Simulation summary

At the HSE12s level, a (0 1 0)-oriented Mo4W2Ta surface (Cm) (film 7.9 angstroms in thickness) shows a vacuum work function of 4.0 eV.
At the DFT-r2SCAN level, ZnCu3 (P6_3/mmc) shows an average volume per atom of 12 A^3/atom.
According to EV93, the (11-20) surface of hexagonal Gd2O3 (P-3m1) (3.7 Å film) has a total magnetic moment per atom of 2.8 μB/atom.
According to mBJ, Ge4SeTe3 (Cm) has a theoretical widest gap in the density of states around EF of 0.612 eV and a theoretical gap between the highest occupied and lowest unoccupied levels of 0.612 eV.